## Br3 Eu2 Sb1 Sr1 [P4/mmm]
r2SCAN+rVV10 results
enthalpy of formation: -1.96 eV atom⁻¹

## Li1 Rb2 Sb2 Y1 [Ibam]
r2SCAN+rVV10 results
enthalpy of formation: -0.87 eV atom⁻¹

## Cl6 Li1 Np1 Pb1 [P$\bar{3}$1c]
r2SCAN+U results
enthalpy of formation: -1.95 eV atom⁻¹

## Cu1 Ga1 Ge13 Si17 [Pm]
r2SCAN results
enthalpy of formation: 0.07 eV atom⁻¹